## HfZr2C2 (R-3m), with the lattice vectors of HfTi2C2
PBEsol results
resistivity from phonons at 300 K (in the basal plane): 14.27 μΩ cm
resistivity from phonons at 300 K (along c): 18.68 μΩ cm
electron-phonon coupling constant λ: 0.174
electrons' mean free path at 300 K: 13.31 nm

## YAu2Ge2 (I4/mmm)
HSE06 results
lowest optical phonon at the zone centre (negative if imaginary): 34.72 cm⁻¹

## HfZr4Zn (P4/mmm)
r2SCAN results
density of states within about 0.2 eV of the Fermi level: 1.219 states/eV per atom
Drude plasma energy (mean over directions): 4.305 eV
Drude plasma energy (in the basal plane): 4.822 eV
Drude plasma energy (along c): 3.019 eV
resistivity times mean free path, ρλ (mean over directions): 9.693 10⁻¹⁶ Ω m²
resistivity times mean free path, ρλ (in the basal plane): 7.736 10⁻¹⁶ Ω m²

## scheelite-type ScVO4, +2% (110) biaxial strain
PBEsol results
static dielectric constant: 24.6

## LaAuSn (P6_3mc), +2% (0001) biaxial strain
r2SCAN+D3(BJ) results
volume: 26.2 Å³ per atom

## Mn2CoSn (F-43m), +1% biaxial strain in the (111) plane
MACE-MPA-0 (machine-learned potential) results
lowest optical phonon at the zone centre (negative if imaginary): 142.6 cm⁻¹

## Sn3Si5GeC3 (Cm), +3% (001) biaxial strain
vdW-DF2 results
energy relative to the unstrained cell: 19.75 meV/atom
mean in-plane stress, positive in tension: 5.054 GPa

## ordered Al2S2Te0.5Se0.5 (Cm), -1.5% (100) biaxial strain
r2SCAN+D3(BJ) results
lowest optical phonon at the zone centre (negative if imaginary): 43.70 cm⁻¹